First-principles data

GGA-PBEsol gives a (110) surface slab of Cs2LiFeCl6 (about 14 Å thick, with I for the outermost Cl) a density of states within about 0.2 eV of the Fermi level of 0.648 states/eV per atom, a spin polarisation near the Fermi level of -92.75 % and a largest spin moment on one atom of 3.770 μB. r²SCAN predicts that Zr_Y in MgY2Rh4P3 in C222 (1 in 6) has a substitution energy of 0.8 eV. HSE06 predicts that the Nb2RhAu2(010) surface in Immm (8.0 Å film) has a computed band gap of 0.0 eV. r²SCAN gives neutral Al_Au in HfAuAl in F-43m (48-atom cell, from the pure elements) a formation energy of 3.0 eV. OFR2 gives the RuIr2Si2(11-20) surface in P-3m1 (11.9 Å film) a density of states within about 0.2 eV of the Fermi level of 0.705 states/eV per atom. vdW-DF gives Fe5Co7Pt2 in C2/m a density of states within about 0.4 eV of the Fermi level of 0.861 states/eV per atom, a spin polarisation near the Fermi level of -59.73 % and a largest spin moment on one atom of 2.812 μB. WC gives In3Al2Sb5 in R3m a computed band gap of 0.2 eV. SevenNet-l3i5 (machine-learned potential) gives TiNb2Mo6 in P-1 (remark: without LO-TO splitting) a highest zone-center phonon frequency of 239 cm⁻¹. GGA-PBEsol predicts that the (100) surface of Li5CuO4 in C2/m (6.7 Å film) has an ionization potential of 5.5 eV. r²SCAN predicts that the SrCuNiF6(100) surface in C2 (10.8 Å film) has a largest spin moment on one atom of 1.752 μB. HISS gives the (11-20) surface of HCoO2 in R-3m (11.4 Å film) an electron affinity of 3.7 eV. GGA-PBEsol gives neutral Va_P (site 2 of 2) in MgP2 in Pna21 (48-atom cell) a net spin moment of the cell of 1 μB and a largest spin moment on one atom of 0.163 μB.